Calculated properties

* additional F atom in a-W2C, in one cell, at the most stable site, with nearby atoms W 2.22, W 2.22, W 2.31, W 2.49 Å away, without zero-point energy: PBEsol on rescaled r2SCAN geometries (remark: not checked against measurements; the glass itself settled at a site, which makes this unsure; a most stable site has a host atom moved to another place, and a lower one may have been missed; the search's rougher settings may have chosen the wrong site or path; a learned potential made the glass) lowest site solution energy per atom referenced to gaseous F2 -2.04 eV
* additional B atom in a-Ta4N5, in one cell, at the most stable site, with nearby atoms N 1.45, N 1.49, N 1.50, Ta 2.61, Ta 2.71, Ta 2.97, Ta 2.99 Å away, without zero-point energy: r2SCAN (remark: not checked against measurements; a most stable site has a host atom moved to another place, and a lower one may have been missed; a learned potential made the glass) E_sol per atom at the most stable site, α-rhombohedral B reference -0.43 eV
* additional F atom in a-TaC, in one cell, at the most stable site, with nearby atoms Ta 2.12, Ta 2.15, Ta 2.63 Å away, without zero-point energy: PBEsol on rescaled r2SCAN geometries (remark: not checked against measurements; the glass itself settled at a site, which makes this unsure; a most stable site has a host atom moved to another place, and a lower one may have been missed; a learned potential made the glass) lowest site solution energy per atom referenced to gaseous F2 -4.15 eV
* an extra B atom in amorphous Al60Ti40, in one cell, at the most stable site, with nearby atoms Al 2.19, Al 2.22, Al 2.25, Al 2.32, Ti 2.35, Ti 2.41, Ti 2.44, Ti 2.64 Å away, without zero-point energy: r2SCAN (remark: not checked against measurements; a learned potential made the glass) E_sol per atom at the most stable site, α-rhombohedral B reference -1.04 eV
* additional O atom in a-Ti47N33O20, in one cell, at the most stable site, with nearby atoms Ti 1.94, Ti 1.99, Ti 2.12 Å away, without zero-point energy: PBEsol on rescaled r2SCAN geometries (remark: not checked against measurements; the glass itself settled at a site, which makes this unsure; a cell of the glass isn't fully settled; a most stable site has a host atom moved to another place, and a lower one may have been missed; a learned potential made the glass) solution energy E_sol at the lowest-energy site (per atom, referenced to triplet O2 gas) -4.52 eV
* additional O atom in a-Ru50Ti50, in one cell, at the most stable site, with nearby atoms Ti 1.92, Ti 1.98, Ti 2.06, Ti 2.09 Å away, without zero-point energy: RPBE on rescaled r2SCAN geometries (remark: not checked against measurements; a learned potential made the glass) solution energy E_sol at the lowest-energy site (per atom, referenced to triplet O2 gas) -3.49 eV